Calculated properties

PBEsol on r2SCAN geometries run on amorphous La2Si2O7 with one added Zn atom, charge q = +1, E_F − E_VBM = E_g/2, mean of the per-cell minimum-energy sites (remark: not checked against measurements; a learned potential made the glass; charge or spin leaves the guest in some cells) finished: formation energy in the Zn-rich limit (bulk Zn reference) = 1.04 eV, solution energy referenced to the isolated Zn atom = -0.54 eV
optB86b-vdW on r2SCAN geometries run on Ta2N [P-31m], Mg on Ta's site, rich limits set by the pure elements or spontaneous vacancies, ignoring other compounds (remark: not checked against measurements) finished: defect formation energy of dissolved Mg, Ta-rich chemical potentials, bulk Mg reference = 1.08 eV, defect formation energy of dissolved Mg, N-rich chemical potentials, bulk Mg reference = -0.47 eV
RPBE on r2SCAN geometries run on RhAl [No. 221], substitutional Li impurity at the Al site (Li_Al) (remark: not checked against measurements; may not be converged with the cell's size) finished: solution energy of Li relative to bulk Li and bulk Al = 0.41 eV
r2SCAN run on NbN [No. 187], interstitial Ag (Ag_i) (remark: not checked against measurements; a lower, disordered structure isn't counted) finished: Ag defect formation energy (reference: elemental bulk Ag) = 13.53 eV
PBEsol on r2SCAN geometries run on TiAl3 [No. 139], substitutional Rh impurity at the Ti site (Rh_Ti) (remark: not checked against measurements) finished: solution energy of Rh relative to bulk Rh and bulk Ti = -0.08 eV
RPBE on rescaled r2SCAN geometries run on Mo3Al [No. 223], interstitial B (B_i), energetically preferred site, surrounded by 5 Mo and 2 Al, B chemical potential from rhombohedral α-B (remark: not checked against measurements) finished: solution energy E_sol excluding zero-point energy = 2.30 eV
RPBE on r2SCAN geometries run on NbB2 [P6/mmm], Mn on B's site (remark: not checked against measurements) finished: solution energy of Mn relative to bulk Mn and bulk B = 1.85 eV
RPBE on r2SCAN geometries run on ZrB2 [No. 191], interstitial Na (Na_i) (remark: not checked against measurements; may not be converged with the cell's size) finished: Na defect formation energy (reference: elemental bulk Na) = 11.70 eV
PBE0-D3(BJ) on r2SCAN+rVV10 geometries run on a-MgAl2O4, one N2 molecule, most stable site in a single supercell, center 2.54 Å from the nearest unperturbed host atom, shortest guest–host distance d(N–Mg) = 2.45 Å (remark: not checked against measurements; a learned potential made the glass) finished: binding energy of the dissolved species in the host (free gas as zero, negative if bound) = 0.52 eV
r2SCAN run on Ni3Si [No. 221], one Br atom captured by the Ni monovacancy, Br coordination: 11 Ni + 1 Si, one Si shifted from Si site to Ni site, includes vacancy creation, Br source: HBr (H2 evolved), reference for removed Ni: pure element (remark: not checked against measurements) finished: solution energy E_sol excluding zero-point energy = 5.34 eV, E_sol (with ZPE) = 5.34 eV
PBE0-D3(BJ) on r2SCAN+rVV10 geometries run on a-GeO2, one H2 molecule, most stable site in a single supercell, center 2.91 Å from the nearest unperturbed host atom, shortest guest–host distance d(H–O) = 2.69 Å (remark: not checked against measurements; a learned potential made the glass) finished: binding energy of the dissolved species in the host (free gas as zero, negative if bound) = -0.12 eV
PBE0-D3(BJ) on r2SCAN+rVV10 geometries run on amorphous GeS2, one Xe atom, at one cell's lowest site, centred 2.87 Å from the nearest atom of the undisturbed glass, closest contact Xe to S 3.55 Å (remark: not checked against measurements; a learned potential made the glass) finished: binding energy of the dissolved species in the host (free gas as zero, negative if bound) = -0.16 eV
PBEsol on r2SCAN geometries run on TiB2 [No. 191], substitutional Zr impurity at the Ti site (Zr_Ti) (remark: not checked against measurements; may not be converged with the cell's size) finished: solution energy of Zr relative to bulk Zr and bulk Ti = 0.71 eV
r2SCAN run on Ta4N3 [No. 139], substitutional Ir impurity at the N site (Ir_N), rocksalt superstructure with ordered vacancies, minimum over the inequivalent sites (remark: not checked against measurements; the ideal crystal is unstable in this method) finished: dissolution energy of Ir with bulk Ir and N2 as reference states = 7.19 eV
PBEsol on r2SCAN geometries run on TiSi [Pnma], Os on Si's site, rich limits set by the pure elements or spontaneous vacancies, ignoring other compounds (remark: not checked against measurements) finished: defect formation energy of dissolved Os, Ti-rich chemical potentials, bulk Os reference = 0.32 eV, defect formation energy of dissolved Os, Si-rich chemical potentials, bulk Os reference = 2.03 eV
r2SCAN run on TiTaN2 [No. 141], substitutional Pd impurity at the N site (Pd_N), alloy with ordered site occupancies (remark: not checked against measurements) finished: dissolution energy of Pd with bulk Pd and N2 as reference states = 6.02 eV
RPBE on r2SCAN geometries run on PtAl2 [No. 225], substitutional Fe impurity at the Pt site (Fe_Pt) (remark: not checked against measurements) finished: solution energy of Fe relative to bulk Fe and bulk Pt = 2.63 eV
RPBE on r2SCAN geometries run on Mo3Si [No. 223], interstitial Rh (Rh_i) (remark: not checked against measurements) finished: Rh defect formation energy (reference: elemental bulk Rh) = 5.54 eV
r2SCAN run on interstitial Pt solute atom in hydrogen-containing amorphous silicon nitride (SiN:H, 20% H), charge q = +4, E_F − E_VBM = E_g/2, mean of the per-cell minimum-energy sites (remark: not checked against measurements; the glass is a bond-switching model; charge or spin leaves the guest in some cells; the guest binds to a flaw of the glass in some cells) finished: formation energy in the Pt-rich limit (bulk Pt reference) = 9.24 eV, solution energy referenced to the isolated Pt atom = 3.57 eV
r2SCAN run on Nb4N3 [No. 139], interstitial Na (Na_i) (remark: not checked against measurements) finished: Na defect formation energy (reference: elemental bulk Na) = 7.51 eV
RPBE on r2SCAN geometries run on Ta2C [No. 164], substitutional Na impurity at the Ta site (Na_Ta), chemical potentials bounded by the elemental phases or spontaneous vacancy formation, competing compounds not considered (remark: not checked against measurements) finished: defect formation energy of dissolved Na, Ta-rich chemical potentials, bulk Na reference = 4.62 eV, defect formation energy of dissolved Na, C-rich chemical potentials, bulk Na reference = 3.63 eV
r2SCAN run on Ta2AlC [No. 194], substitutional Hf impurity at the Al site (Hf_Al) (remark: not checked against measurements) finished: solution energy of Hf relative to bulk Hf and bulk Al = 0.74 eV
r2SCAN on r2SCAN+rVV10 geometries run on a-SnO2, one He atom, most stable site in a single supercell, center 2.7 Å from the nearest unperturbed host atom, shortest guest–host distance d(He–O) = 2.71 Å (remark: not checked against measurements; a learned potential made the glass) finished: binding energy of the dissolved species in the host (free gas as zero, negative if bound) = 0.04 eV
optB86b-vdW on r2SCAN geometries run on IrSi [No. 62], substitutional Os impurity at the Si site (Os_Si) (remark: not checked against measurements) finished: solution energy of Os relative to bulk Os and bulk Si = 3.65 eV
PBEsol on r2SCAN geometries run on Cu [No. 225], Bi at a substitutional site (Bi_Cu) (remark: not checked against measurements) finished: Bi defect formation energy (reference: elemental bulk Bi) = 1.84 eV
optB86b-vdW on r2SCAN geometries run on TiAlN2 [I41/amd], interstitial Rh, an ordered alloy (remark: not checked against measurements) finished: Rh defect formation energy (reference: elemental bulk Rh) = 8.11 eV
r2SCAN run on ZrSi2 [No. 63], interstitial Cl (Cl_i), minimum-energy configuration, Cl_Si plus kicked-out Si, Cl coordination 2 Zr + 7 Si, off-lattice host Si, Cl2(g) as the Cl reservoir (remark: not checked against measurements) finished: solution energy E_sol excluding zero-point energy = 3.82 eV, E_sol (with ZPE) = 3.84 eV
HSE06 on r2SCAN geometries run on Fe-atom interstitial in amorphous SiCN:H film material with hydrogen concentration of 39 at.%, charge q = +2, E_F − E_VBM = E_g/2, mean of the per-cell minimum-energy sites (remark: not checked against measurements; the glass is a bond-switching model; the glass settled further in some cells) finished: solution energy referenced to the isolated Fe atom = -0.49 eV
DD-PBE0 on r2SCAN geometries run on amorphous LaAlO3 with one added Co atom, charge q = +2, E_F − E_VBM = E_g/2, mean of the per-cell minimum-energy sites (remark: not checked against measurements; a learned potential made the glass) finished: solution energy referenced to the isolated Co atom = -3.77 eV
r2SCAN run on Ni2Al3 [No. 164], substitutional Cr impurity at the Ni site (Cr_Ni) (remark: not checked against measurements) finished: solution energy of Cr relative to bulk Cr and bulk Ni = 2.34 eV
r2SCAN run on NbAl3 [I4/mmm], B trapped at a vacancy of Nb, B next to 4 Al and 1 Nb, including the vacancy's formation, B taken from B2H6 with release of H2, removed Nb referred to the pure element (remark: not checked against measurements; a site further from the vacancy may bind it more) finished: solution energy E_sol excluding zero-point energy = 4.82 eV, E_sol (with ZPE) = 4.47 eV
PBEsol on r2SCAN geometries run on Mo2N [No. 141], substitutional Y impurity at the Mo site (Y_Mo) (remark: not checked against measurements; the host's order may not be its lowest; the perfect host can distort, which makes this less sure; may not be converged with the cell's size) finished: solution energy of Y relative to bulk Y and bulk Mo = -1.02 eV